crystal, method, remark, result
phosphorene on WSi2N4, HSE06 with r2SCAN's spin-orbit shift, -, calculated bandgap of WSi2N4 2.73 eV; calculated bandgap of phosphorene 1.55 eV
tin disulfide/WSi2N4 heterobilayer, HSE06 with r2SCAN's spin-orbit shift, -, calculated bandgap of WSi2N4 2.73 eV; calculated bandgap of SnS2 2.46 eV
PtSeS/ZrSSe heterobilayer, HSE06 with r2SCAN's spin-orbit shift, -, calculated bandgap of ZrSSe 1.38 eV; calculated bandgap of PtSeS 2.11 eV
tungsten sulfoselenide/hafnium diselenide heterobilayer, HSE06 with r2SCAN's spin-orbit shift, -, calculated bandgap of HfSe2 1.13 eV; calculated bandgap of WSeS 1.90 eV
hafnium disulfide/MoTeSe heterobilayer, HSE06 with r2SCAN's spin-orbit shift, -, calculated bandgap of MoTeSe 1.59 eV; calculated bandgap of HfS2 2.01 eV
hafnium disulfide/SiH heterobilayer, HSE06 with r2SCAN's spin-orbit shift, -, calculated bandgap of SiH 2.91 eV; calculated bandgap of HfS2 2.01 eV
SiH/MoTeS heterobilayer, HSE06 with r2SCAN's spin-orbit shift, -, calculated bandgap of MoTeS 1.49 eV; calculated bandgap of SiH 2.91 eV
zirconium disulfide/SiH heterobilayer, HSE06 with r2SCAN's spin-orbit shift, "unreliable, as it has next to no gap", calculated bandgap of SiH 2.91 eV; calculated bandgap of ZrS2 1.98 eV
zirconium nitride bromide/molybdenum trioxide heterobilayer, HSE06 with r2SCAN's spin-orbit shift, "unreliable, as it has next to no gap", calculated bandgap of MoO3 3.04 eV; calculated bandgap of ZrNBr 2.58 eV
WSTe/gallium(II) sulfide heterobilayer, HSE06 with r2SCAN's spin-orbit shift, -, calculated bandgap of GaS 3.30 eV; calculated bandgap of WSTe 1.65 eV
MoSe2 on WTeSe, HSE06 with r2SCAN's spin-orbit shift, -, calculated bandgap of WTeSe 1.49 eV; calculated bandgap of MoSe2 1.79 eV
tungsten diselenide/MoSSe heterobilayer, HSE06 with r2SCAN's spin-orbit shift, -, calculated bandgap of MoSSe 1.94 eV; calculated bandgap of WSe2 1.72 eV
palladium disulfide/MoSTe heterobilayer, HSE06 with r2SCAN's spin-orbit shift, -, calculated bandgap of MoSTe 1.49 eV; calculated bandgap of PdS2 2.21 eV
SiH/BiBrTe heterobilayer, HSE06 with r2SCAN's spin-orbit shift, -, calculated bandgap of BiBrTe 1.41 eV; calculated bandgap of SiH 2.91 eV
MoSTe/gallium(II) sulfide heterobilayer, HSE06 with r2SCAN's spin-orbit shift, -, calculated bandgap of GaS 3.30 eV; calculated bandgap of MoSTe 1.49 eV
hafnium disulfide/molybdenum sulfide selenide heterobilayer, HSE06 with r2SCAN's spin-orbit shift, -, calculated bandgap of MoSeS 1.94 eV; calculated bandgap of HfS2 2.01 eV
SiH/zirconium diselenide heterobilayer, HSE06 with r2SCAN's spin-orbit shift, -, calculated bandgap of ZrSe2 1.08 eV; calculated bandgap of SiH 2.91 eV
HfS2 on BiOI, HSE06 with r2SCAN's spin-orbit shift, -, calculated bandgap of BiOI 2.01 eV; calculated bandgap of HfS2 2.01 eV
zirconium diselenide/molybdenum ditelluride heterobilayer, HSE06 with r2SCAN's spin-orbit shift, -, calculated bandgap of MoTe2 1.37 eV; calculated bandgap of ZrSe2 1.08 eV
MoTeS/MoSSe heterobilayer, HSE06 with r2SCAN's spin-orbit shift, -, calculated bandgap of MoSSe 1.94 eV; calculated bandgap of MoTeS 1.49 eV
ZrSeS/MoSSe heterobilayer, HSE06 with r2SCAN's spin-orbit shift, -, calculated bandgap of MoSSe 1.94 eV; calculated bandgap of ZrSeS 1.38 eV
PtTeS/Mo0.25W0.75Se2 heterobilayer, HSE06 with r2SCAN's spin-orbit shift, "unreliable, as it has next to no gap", calculated bandgap of Mo0.25W0.75Se2 1.74 eV; calculated bandgap of PtTeS 1.23 eV
cadmium iodide/bismuth tellurobromide heterobilayer, HSE06 with r2SCAN's spin-orbit shift, -, calculated bandgap of BiTeBr 1.41 eV; calculated bandgap of CdI2 3.12 eV
In2Se3-oct/tungsten sulfoselenide heterobilayer, HSE06 with r2SCAN's spin-orbit shift, -, calculated bandgap of WSeS 1.90 eV; calculated bandgap of In2Se3-oct 1.50 eV
molybdenum disulfide/molybdenum trioxide heterobilayer, HSE06 with r2SCAN's spin-orbit shift, "unreliable, as it has next to no gap", calculated bandgap of MoO3 3.04 eV; calculated bandgap of MoS2 2.07 eV
zirconium disulfide/tungsten disulfide heterobilayer, HSE06 with r2SCAN's spin-orbit shift, -, calculated bandgap of WS2 2.04 eV; calculated bandgap of ZrS2 1.98 eV
titanium nitride bromide/HfSeS heterobilayer, HSE06 with r2SCAN's spin-orbit shift, -, calculated bandgap of HfSeS 1.41 eV; calculated bandgap of TiNBr 1.60 eV
MoTeSe/platinum diselenide heterobilayer, HSE06 with r2SCAN's spin-orbit shift, -, calculated bandgap of PtSe2 1.74 eV; calculated bandgap of MoTeSe 1.59 eV
PbFI/tin disulfide heterobilayer, HSE06 with r2SCAN's spin-orbit shift, -, calculated bandgap of SnS2 2.46 eV; calculated bandgap of PbFI 2.77 eV
WSeS on ZrSe2, HSE06 with r2SCAN's spin-orbit shift, -, calculated bandgap of ZrSe2 1.08 eV; calculated bandgap of WSeS 1.90 eV
MoSSe on Mo0.25W0.75Se2, HSE06 with r2SCAN's spin-orbit shift, -, calculated bandgap of Mo0.25W0.75Se2 1.74 eV; calculated bandgap of MoSSe 1.94 eV
bismuth tellurochloride/tellurium dioxide heterobilayer, HSE06 with r2SCAN's spin-orbit shift, -, calculated bandgap of TeO2 3.67 eV; calculated bandgap of BiTeCl 1.54 eV